First-principles data

## Co2NiAl3 (space group P4/mmm)
HSE results
density of states within about 0.2 eV of the Fermi energy: 0.321 states/eV per atom